According to SevenNet-0 (machine-learned potential), Ba2OTe (space group P3m1) (at 1.5 GPa) has a lowest zone-center optical phonon frequency (negative if imaginary) of 32.81 cm-1.
According to DFT-PBE, tetragonal ordered Sc₀.₆In₀.₄N (space group I4/mmm) has a lowest zone-center optical phonon frequency (negative if imaginary) of 102.8 cm-1.
At the PET-MAD-S 1.6+D3(BJ) (machine-learned potential) level, monoclinic InB₅N₅P (space group Cm) shows a lowest zone-center optical phonon frequency (negative if imaginary) of 34.95 cm-1.
At the MACE-MPA-0 (machine-learned potential) level, tetragonal CdPbP₂ (space group P-4m2) (pressure: 2 GPa) shows a lowest zone-center optical phonon frequency (negative if imaginary) of 42.48 cm-1.
At the PET-OMat-S (machine-learned potential) level, In2ScAlAs4 (space group P3m1) shows a lowest zone-center optical phonon frequency (negative if imaginary) of 30.32 cm-1.
According to DFT-PBE, hexagonal TiMoN₂ (space group P6₃/mmc) has a lowest zone-center optical phonon frequency (negative if imaginary) of 126.3 cm-1.
At the PET-OMat-S+D3(BJ) (machine-learned potential) level, trigonal In₄Te₂SeS (space group P3m1) shows a lowest zone-center optical phonon frequency (negative if imaginary) of 17.26 cm-1.
According to PBE+D3(BJ), trigonal ordered InSe₀.₆₂₅S₀.₃₇₅ (space group P3m1) has a lowest zone-center optical phonon frequency (negative if imaginary) of 13.79 cm-1.
According to PET-OMat-S (machine-learned potential), trigonal RuCoPdSi₆ (space group P3m1) has a lowest zone-center optical phonon frequency (negative if imaginary) of 70.32 cm-1.
At the DFT-PBE level, AlB2-type MgB₂ (space group P6/mmm) (+4.5% [1-100] uniaxial strain) shows a lowest zone-center optical phonon frequency (negative if imaginary) of 306.7 cm-1.
At the rev-vdW-DF2 level, WMoTe4 (space group P-6m2) shows a lowest zone-center optical phonon frequency (negative if imaginary) of 23.72 cm-1.
According to DFT-PBE, TiSiO4 (space group Cmmm) (-0.75% biaxial strain in the (010) plane) has a lowest zone-center optical phonon frequency (negative if imaginary) of 105.6 cm-1.